According to r2SCAN on r2SCAN+rVV10 geometries, the adsorbed product of the step AlMe3 → AlMe2* + Me* on bare Cu(110) (coverage 0.93 per nm²) (remark: the product may have lower forms) has a work function Φ of the adsorbate/substrate system of 4.11 eV.